DFT results

Compound & Space group & System & Theory & Remark & Mean in-plane stress, positive in tension [GPa] \\
\hline
Si2N2O & Cmc21 & -1.5% biaxial strain in the (010) plane & PBE & - & -4.912 \\
LaAgTi2O6 & P4/mmm & +3.6% biaxial strain in the (001) plane, other dimensions held & PBE & - & 11.98 \\
YLuO3 & P3m1 & +2% biaxial strain in the (11-20) plane, other dimensions held & PBE & - & 5.667 \\
ordered GaP0.875As0.125 & F-43m & +2.25% biaxial strain in the (111) plane & PBE & doubtful & 3.731 \\
ordered Ga0.5Al0.5Sb & Cm & +2.4% biaxial strain in the (001) plane & LDA & - & 2.230 \\
cuprite (Cu2O) & - & +3% biaxial strain in the (111) plane, other dimensions held & PBE & - & 6.061 \\
MgZn2In2O6 & R3m & +2.4% biaxial strain in the (0001) plane & PBEsol & - & 5.967 \\
GeSi2N4 & P21/m & +1.6% biaxial strain in the (001) plane & PBE & - & 6.149 \\
ordered GaAs0.25Sb0.75 & R3m & +3% biaxial strain in the (0001) plane & PBE+D3(BJ) & - & 3.185 \\
ordered BaZr0.5Ti0.5O3 & Pmm2 & -2.25% biaxial strain in the (001) plane, other dimensions held & PBE & - & -9.319 \\
elpasolite K2NaAlF6 & - & +3% biaxial strain in the (110) plane, other dimensions held & PBE+D3 & - & 2.754 \\
cubic perovskite SrNbO3 & Pm-3m & -2.4% biaxial strain in the (001) plane & PBEsol & - & -11.09 \\